Compound	Symmetry	System	Functional	Result	expt.
PtNiGeSi (010) surface	#11	t_film = 7.1 Å	optB88-vdW	work function 4.79 eV	-
Fe2O3 (10-11) surface	#167	t_film = 5.8 Å	DFT-PBEsol	surface energy 1.68 J m⁻²	Fe2O3 (haematite, R-3c): mean surface energy = 1.357 J/m² (surface free energy in vacuo)
ZrSSe	P3m1	sheet, 2 layers	PBE+D3(BJ)	electron band mass 0.42 m0	-
NbReSi	P31m	Ge substituting for Si (6-fold site), 1 in 9	DFT-PBE	D(E) averaged from about 0.4 eV below to about 0.4 eV above E_F 0.510 states/eV per atom	-